Computed values

crystal, symmetry, system, method, result
HfGaAl2, I4/mmm, -, SCAN, density of states within about 0.2 eV of the Fermi level 0.276 states/eV per atom; mean Fermi velocity 7.609 10⁵ m/s
ordered W0.5Mo0.5Ge2, C2/m, -, r2SCAN-L, density of states within about 0.2 eV of the Fermi level 0.219 states/eV per atom
ZrRu4Si3, P4/mmm, on the lattice of ZrRu4Al3, r2SCAN, density of states within about 0.2 eV of the Fermi level 0.185 states/eV per atom
ordered Sn0.625Ge0.375, P1, -, r2SCAN, density of states within about 0.2 eV of the Fermi level 0.246 states/eV per atom